A 2D slab of ordered CrTeBr0.5I0.5 (No. 25) (2-layer stack) was studied in HISS, where its maximum local spin moment equals 3.393 μ_B.
The point defect In_Mo in scheelite-type barium molybdate (1 of 4 replaced) was studied in DFT-PBEsol, where its total magnetization of the cell equals 3 μ_B and its maximum local spin moment equals 0.572 μ_B.
Within PET-MAD-S 1.6 (machine-learned potential), Sr2Ga2Ge (C2/m) is found to have a lowest optical phonon frequency at Γ (imaginary shown as negative) of 37.80 1/cm.
Within DFT-r2SCAN, the neutral point defect V_La (14-fold site) in La5Ag2Zn (No. 140) (simulation box of 32 atoms) is found to have a DOS within ~0.4 eV of EF of 1.111 states/eV per atom.
Within DFT-HSE06, Ge6SSe3Te2 (No. 156) is found to have a calculated largest energy gap near the Fermi level of 0.700 eV and a calculated gap between the highest occupied and lowest unoccupied levels of 0.700 eV.
Within DFT-HSE06, the neutral point defect V_Sb (site 2 of 2) in Ga7As5Sb2 (No. 1) (simulation box of 28 atoms) is found to have a calculated largest energy gap near the Fermi level of 0.290 eV and a calculated gap between the highest occupied and lowest unoccupied levels of 0.000 eV.
Within DD-RSH-CAM, Cu substituting for Ag in chalcopyrite AgInS2 (I-42d) (1 in 8) is found to have a calculated largest energy gap near the Fermi level of 1.832 eV and a calculated gap between the highest occupied and lowest unoccupied levels of 1.832 eV. In experiments on undoped AgInS2 (tetragonal chalcopyrite, I-42d), the band gap is 1.87 eV.
A neutral S vacancy (site 2 of 2) in Pb8S4Se3Te (P-1) (32-atom cell, from the pure elements) was studied in DFT-r2SCAN, where its formation energy equals 2.48 eV.
Within r2SCAN+rVV10, PtTeSeS3 (No. 2) (remark: doubtful: the gap is so narrow that the bands may be inverted) is found to have a directionally averaged hole effective mass (harmonic mean) of 0.679 mₑ.
The neutral point defect V_Po in a sheet of RhPoBr (simulation box of 36 atoms) was studied in LAK (remark: doubtful), where its ionization potential (IP) equals 4.91 eV.
Within DFT-PBEsol, Sr substituting for Rb in Rb2HgSnTe4 (I-42m) (1 in 8) is found to have a cell length a of 8.619 Å, a c of 7.355 Å, a doped-site bond distance d_avg, averaged over the 10 nearest neighbours of 3.593 Å and a change in cell volume per atom of -3.228 %.
Within rVV10, Sn3Si3CGe5 (No. 8) is found to have a DOS within ~0.4 eV of EF of 0.066 states/eV per atom.
Zr2Co2Al (No. 71) was studied in EAM (force field), where its mean atomic volume equals 16.6 Å3/atom.
Within DFT-r2SCAN, TaNiGe(100) (No. 62) (film thickness 9.3 Å) is found to have a work function φ of 4.86 eV.
The neutral point defect Ga_In (site 1 of 2) in ordered In0.6Ga0.4N (No. 44) (simulation box of 30 atoms) was studied in TASK, where its calculated largest energy gap near the Fermi level equals 1.030 eV and its calculated gap between the highest occupied and lowest unoccupied levels equals 1.030 eV.
A 2D slab of TaFeTe2 (No. 156) (1-layer slab) was studied in rVV10, where its work function φ equals 4.51 eV.
Within DFT-r2SCAN, Ta4CoAl(101) (No. 124) (film thickness 7.8 Å) is found to have a DOS within ~0.2 eV of EF of 0.926 states/eV per atom.
Within DFT-PBEsol, La2Rh2Pd(100) (No. 127) (film thickness 3.7 Å) is found to have a surface energy of 1.18 J/m^2.
Within DFT-r2SCAN, Cr2TaNbC4 (R-3m) is found to have a magnetic moment per atom of 0.57 Bohr magnetons per atom.
Within r2SCAN+rVV10, Pt substituting for Cd in CdCN2 (R-3m) (1 in 16) is found to have a total magnetization of the cell of 2 μ_B and a maximum local spin moment of 1.171 μ_B.
NaRaIrH6 (No. 216) was studied in DFT-HSE06 (remark: doubtful), where its directionally averaged hole effective mass (harmonic mean) equals 5.216 mₑ.
The neutral point defect V_Mg in Mg2ScZn9 (No. 12) (36-atom cell, chemical potentials of the pure elements) was studied in DFT-PBEsol, where its formation energy equals 1.41 eV.
Within v2-sregTM, a (001) slab of Ir2Rh (thickness ~11 Å, Co replacing the outermost Rh atoms) (remark: doubtful) is found to have a work function φ of 5.14 eV.
Zr2TiVN4(11-20) (No. 160) (film thickness 6.2 Å) was studied in DFT-r2SCAN, where its work function φ equals 3.01 eV.